Ni at the Ti position (Ni_Ti) in tetragonal O3SrTi (net spin 1 μB at charge -1 and 2 μB at charge -2) was studied in DD-r²SCAN (remark: one charge is never the lowest (negative U); depends on the cell's size; may include a distortion of the host itself), where its mass-weighted lattice relaxation ΔQ between the -1 and -2 charge states equals 2.34 amu^½ Å and its peak atomic displacement for the -1/-2 charge-state pair equals 0.17 Å.